Simulation summary

1. FeLa2Mn3Si4 (P-4m2), j: 0.55, double counting: fixed, bands: r2scan, kelvin: 600, wavelength: 5000: r²SCAN+DMFT at 600 K with J = 0.55 eV and a fixed double counting, paramagnetic, from the conductivity under 0.5 eV DMFT plasma energy from the partial conductivity sum rule with a cutoff of 0.5 eV 3.36 eV
2. BaCl12Mn4 (Im-3): r²SCAN+DMFT at 600 K with no U on the anions, paramagnetic, from the conductivity under 0.5 eV DMFT plasma energy from the partial conductivity sum rule with a cutoff of 0.5 eV 1.43 eV
3. MnFe4Ge3 (Pm): r²SCAN+DMFT at 600 K with a fixed double counting, paramagnetic, from the conductivity under 0.5 eV DMFT plasma energy from the partial conductivity sum rule with a cutoff of 0.5 eV 3.36 eV
4. TbHoFe4 (F-43m), j: 1.1, double counting: fixed, bands: r2scan, kelvin: 600, wavelength: 5000: r²SCAN+DMFT at 600 K with J = 1.1 eV and a fixed double counting, paramagnetic, from the conductivity under 0.5 eV DMFT plasma energy from the partial conductivity sum rule with a cutoff of 0.5 eV 4.21 eV
5. Ge6Mn6Tb (P6/mmm): r²SCAN+DMFT at 600 K with a fixed double counting, paramagnetic, from the conductivity under 0.5 eV DMFT plasma energy from the partial conductivity sum rule with a cutoff of 0.5 eV 3.50 eV
6. Co2Fe2HoMg (Imm2), double counting: fixed, bands: r2scan, kelvin: 600, wavelength: 5000: r²SCAN+DMFT at 600 K with a fixed double counting, paramagnetic, from the conductivity under 0.5 eV DMFT plasma energy from the partial conductivity sum rule with a cutoff of 0.5 eV 4.40 eV
7. Fe4Ni5 (I4/mmm): r²SCAN+DMFT at 600 K with a fixed double counting, paramagnetic, from the conductivity under 0.5 eV DMFT plasma energy from the partial conductivity sum rule with a cutoff of 0.5 eV 5.14 eV
8. antiperovskite Fe3RhN (Pm-3m): r²SCAN+DMFT at 600 K with no U on the anions and a fixed double counting, paramagnetic, from the conductivity under 0.5 eV DMFT plasma energy from the partial conductivity sum rule with a cutoff of 0.5 eV 5.29 eV
9. Fe3Ga2Mn3 (Pmmm): r²SCAN+DMFT at 600 K with a fixed double counting, paramagnetic, from the conductivity under 0.5 eV DMFT plasma energy from the partial conductivity sum rule with a cutoff of 0.5 eV 4.01 eV
10. CCeFe2Ge (Cmcm): r²SCAN+DMFT at 600 K with a fixed double counting and no 4f levels on trivalent Ce, paramagnetic, from the conductivity under 0.5 eV DMFT plasma energy from the partial conductivity sum rule with a cutoff of 0.5 eV 3.29 eV
11. Mn3FeGe2 (Amm2), double counting: fixed, bands: r2scan, kelvin: 600, wavelength: 5000: r²SCAN+DMFT at 600 K with a fixed double counting, paramagnetic, from the conductivity under 0.5 eV DMFT plasma energy from the partial conductivity sum rule with a cutoff of 0.5 eV 3.66 eV
12. CrCoSi (Pnma): r²SCAN+DMFT at 600 K with a fixed double counting, paramagnetic, from the conductivity under 0.5 eV DMFT plasma energy from the partial conductivity sum rule with a cutoff of 0.5 eV 3.08 eV
13. IrO4Sr2 (I4/mmm): r²SCAN+DMFT at 600 K with no U on the anions, paramagnetic, from the conductivity under 0.5 eV DMFT plasma energy from the partial conductivity sum rule with a cutoff of 0.5 eV 2.48 eV
14. GaGeMn2 (I4mm): r²SCAN+DMFT at 600 K with a fixed double counting, paramagnetic, from the conductivity under 0.5 eV DMFT plasma energy from the partial conductivity sum rule with a cutoff of 0.5 eV 3.19 eV
15. B6Fe20Nb3 (Fm-3m): r²SCAN+DMFT at 600 K with a fixed double counting, paramagnetic, from the conductivity under 0.5 eV DMFT plasma energy from the partial conductivity sum rule with a cutoff of 0.5 eV 4.63 eV
16. filled skutterudite As12Fe4Sr: r²SCAN+DMFT at 600 K with no U on the anions and a fixed double counting, paramagnetic, from the conductivity under 0.5 eV DMFT plasma energy from the partial conductivity sum rule with a cutoff of 0.5 eV 2.44 eV
17. Ni2O5Sr3 (Immm): r²SCAN+DMFT at 600 K with no U on the anions, paramagnetic, from the conductivity under 0.5 eV DMFT plasma energy from the partial conductivity sum rule with a cutoff of 0.5 eV 1.12 eV
18. O4ReY (Cmcm), double counting: following, bands: r2scan, kelvin: 600, wavelength: 633: r²SCAN+DMFT at 600 K with no U on the anions, paramagnetic, from the conductivity under 0.5 eV DMFT plasma energy from the partial conductivity sum rule with a cutoff of 0.5 eV 3.47 eV
19. MAB phase AlB2Mn2 (Cmmm), double counting: fixed, bands: r2scan, kelvin: 600, wavelength: 5000: r²SCAN+DMFT at 600 K with a fixed double counting, paramagnetic, from the conductivity under 0.5 eV DMFT plasma energy from the partial conductivity sum rule with a cutoff of 0.5 eV 2.65 eV
20. InO4W (P2/c), double counting: following, bands: r2scan, kelvin: 600, wavelength: 633: r²SCAN+DMFT at 600 K with no U on the anions, paramagnetic, from the conductivity under 0.5 eV DMFT plasma energy from the partial conductivity sum rule with a cutoff of 0.5 eV 2.56 eV
21. Ga2Ti7O6 (C2/m): r²SCAN+DMFT at 600 K with no U on the anions, paramagnetic, from the conductivity under 0.5 eV DMFT plasma energy from the partial conductivity sum rule with a cutoff of 0.5 eV 2.77 eV
22. C15 Co2Zr: r²SCAN+DMFT at 600 K with a fixed double counting, paramagnetic, from the conductivity under 0.5 eV DMFT plasma energy from the partial conductivity sum rule with a cutoff of 0.5 eV 4.42 eV
23. Co3Fe2Ga (P-3m1): r²SCAN+DMFT at 600 K with a fixed double counting, paramagnetic, from the conductivity under 0.5 eV DMFT plasma energy from the partial conductivity sum rule with a cutoff of 0.5 eV 3.83 eV
24. Ga2Mn6Sn4Zr (P6/mmm): r²SCAN+DMFT at 600 K with a fixed double counting, paramagnetic, from the conductivity under 0.5 eV DMFT plasma energy from the partial conductivity sum rule with a cutoff of 0.5 eV 3.36 eV
25. O2V(B): r²SCAN+DMFT at 600 K with no U on the anions, paramagnetic, from the conductivity under 0.5 eV DMFT plasma energy from the partial conductivity sum rule with a cutoff of 0.5 eV 1.77 eV
26. DyFe2B2 (Fddd), double counting: fixed, bands: r2scan, kelvin: 600, wavelength: 5000: r²SCAN+DMFT at 600 K with a fixed double counting, paramagnetic, from the conductivity under 0.5 eV DMFT plasma energy from the partial conductivity sum rule with a cutoff of 0.5 eV 3.42 eV
27. AlCo2Cr (Fm-3m): r²SCAN+DMFT at 600 K with a fixed double counting, paramagnetic, from the conductivity under 0.5 eV DMFT plasma energy from the partial conductivity sum rule with a cutoff of 0.5 eV 3.68 eV
28. Mn7Fe (Fm-3m): r²SCAN+DMFT at 600 K with a fixed double counting, paramagnetic, from the conductivity under 0.5 eV DMFT plasma energy from the partial conductivity sum rule with a cutoff of 0.5 eV 4.51 eV
29. Co2Ge (Pnma): r²SCAN+DMFT at 600 K with a fixed double counting, paramagnetic, from the conductivity under 0.5 eV DMFT plasma energy from the partial conductivity sum rule with a cutoff of 0.5 eV 3.76 eV
30. N5ScTi4 (Immm): r²SCAN+DMFT at 600 K with no U on the anions, paramagnetic, from the conductivity under 0.5 eV DMFT plasma energy from the partial conductivity sum rule with a cutoff of 0.5 eV 6.18 eV
31. N2SiTi3 (P63/mmc): r²SCAN+DMFT at 600 K with no U on the anions, paramagnetic, from the conductivity under 0.5 eV DMFT plasma energy from the partial conductivity sum rule with a cutoff of 0.5 eV 3.96 eV
32. HfN6Ti5 (C2/m): r²SCAN+DMFT at 600 K with no U on the anions, paramagnetic, from the conductivity under 0.5 eV DMFT plasma energy from the partial conductivity sum rule with a cutoff of 0.5 eV 6.99 eV